Simulation summary

transition-state theory on rev-vdW-DF2//r²SCAN+rVV10 (no better than guessing on published processes) predicts that the initial uptake of tetrakis(dimethylamido)hafnium after the inhibitor thiophene (100 Pa; a layer with a one-molecule gap in each cell wherever it stays) on clean W(110) vs. amorphous HfO2 with 6.7 OH/nm² (under 10 Pa of precursor) (remark: this method missed its lab check on sticking probabilities; first steps on ideal surfaces, not a film's selectivity; one patch of a glass that a learned potential made; this approach missed its lab check on selectivity; uptake on W(110) is rough) has a log10 of the uptake rate ratio of W(110) to HfO2 at 150 °C of -6.1, a log10 of the uptake rate ratio of W(110) to HfO2 at 250 °C of -7.0 and a log10 of the uptake rate ratio of W(110) to HfO2 at 350 °C of -7.4.